DFT results

VNa₂KO₄ (space group I-42m), Ba_{Na} defect, 1 of 8 replaced / PBEsol / substitution energy -0.09 eV
La₂MgGeO₆ (space group R-3), Ga_{Ge} defect, 1 of 7 replaced / r2SCAN+rVV10 / calculated maximum bandgap in the neighbourhood of the Fermi energy 4.879 eV / calculated energy gap between occupied and unoccupied states 0.000 eV
Bi₄Cu₃La₃ (space group I-43d), As_{Bi} defect, 1 of 16 replaced / HSE06 / calculated maximum bandgap in the neighbourhood of the Fermi energy 0.545 eV / calculated energy gap between occupied and unoccupied states 0.545 eV
cubic TaKO₃, W_{K} defect, 1 of 8 replaced / HSE06 (remark: doubtful: the moment doesn't fit the electron count, so bands are partly filled on this k-mesh) / calculated maximum bandgap in the neighbourhood of the Fermi energy 2.361 eV / calculated energy gap between occupied and unoccupied states 0.000 eV / net spin magnetisation per cell 3.75 μ_B / maximum local spin moment 3.010 μ_B; vs experimental value: TaKO3 (Pm-3m): band gap 3.5 eV (n-type)
Ag₅Au(10-10) (space group P-62m), 4.3 Å thin film / GAM (remark: doubtful: it includes the strain energy of another functional's geometry) / surface energy γ 0.68 J/m^2
Hf2PtGa2 (space group C2/m), (100) surface, 9.0 Å film / r2SCAN / work function Φ 4.22 eV
Ir2In3 (space group P-3m1) / WC / density of electronic states g(E) within roughly 0.2 eV on either side of the Fermi level 0.611 states/eV per atom
ordered Mg₀.₂₅Cd₀.₇₅S₀.₂₅Se₀.₇₅(010) (space group Cm), 4.2 Å thin film / PBEsol / ionization potential 6.08 eV
MnPd14Ga (space group P4/mmm) / HSE06 / density of electronic states g(E) within roughly 0.4 eV on either side of the Fermi level 0.502 states/eV per atom / spin polarization near the Fermi level -44.11 % / maximum local spin moment 4.441 μ_B
Ga3AlP4 (space group C2221), Pb substituting for Al, 1 in 8 / PBEsol+D3(BJ) (remark: doubtful: it includes the strain energy of another functional's geometry) / substitution energy 2.66 eV
Zr3RuFe2 (space group P4/mmm) / PBEsol / transverse wave speed cT in a polycrystalline solid 2.816 km s⁻¹ / θD from elastic constants 374.5 K
CdZr(110) (space group P4/nmm), 6.5 Å thin film / HISS / calculated VBM–CBM gap 0.00 eV
NiPd₂CoFe₂Mn₂ (space group Fmmm) / HSE06 (remark: doubtful: it includes the strain energy of another functional's geometry) / E_form -0.23 eV per atom
Pd₃AsSe(100) (space group C2/m), 15.3 Å thin film / HSEsol / density of electronic states g(E) within roughly 0.2 eV on either side of the Fermi level 0.371 states/eV per atom
Co₃FeY₂(10-10) (space group P6₃/mmc), 13.2 Å thin film / HSE06 (remark: doubtful: the cells may be in different spin or electronic states, so their differences needn't come from the stated change) / work function Φ 2.71 eV
GaMg₂Ca₃ (space group C2/m), Li_{Ga} defect, 1 of 6 replaced / r2SCAN / a 5.416 Å / length of lattice vector b 16.31 Å / unit cell dimension c 7.855 Å / doped-site bond distance d_avg, averaged over the 14 nearest neighbours 3.571 Å / relative change in volume per atom 1.450 %
ordered Sn₀.₅Ge₀.₅InP₂ (space group Fmm2), In_{Sn}× defect, vs. pure elements, 32 atoms/cell / r2SCAN+D3(BJ)-ATM / formation energy E_f -0.43 eV
InZr₅(100) (space group Cmmm), 6.6 Å thin film / r2SCAN / work function Φ 3.77 eV
1T-TiS2 (space group P-3m1), Hf substituting for Ti, 1 in 9 / r2SCAN+D3(BJ)-ATM / substitution energy -0.71 eV
BiNi₂Sc₂Sb (space group R3m), Sb_{Sc}× defect (10-fold site), vs. pure elements, 24 atoms/cell / PBEsol / formation energy E_f 2.99 eV
Nb6SnS8 (space group P-3), neutral S vacancy (6-fold site), 30-atom cell / TM (remark: doubtful) / density of electronic states g(E) within roughly 0.4 eV on either side of the Fermi level 0.313 states/eV per atom
MgNb2S4 (space group Pnnm), (001) surface, 5.0 Å film / r2SCAN / surface energy γ 1.37 J/m^2
CaYRh4Sn2 (space group P-6m2) / HSE12 / density of electronic states g(E) within roughly 0.2 eV on either side of the Fermi level 0.443 states/eV per atom
ZnPdLa₂ (space group P2₁/m), Mg_{Zn} defect, 1 of 8 replaced / HSE06 / density of electronic states g(E) within roughly 0.4 eV on either side of the Fermi level 0.730 states/eV per atom